Computed values

Compound & System & Theory & Smallest bond length d(Cu–Cu) [Å] & d$_{max}$(Cu–Cu) [Å] & Length of the Cu-N bond to the adsorbed species [Å] \\
\hline
pristine copper (111) substrate & surface Cu atom (bonded to 9 Cu, and to N of the adsorbate; 0.2 Å above the adsorbate-free surface's top heavy atom) beside intact adsorbed BuNH2, coverage 1.14 per nm² & r²SCAN+rVV10 & 2.54 & 2.60 & 2.10 \\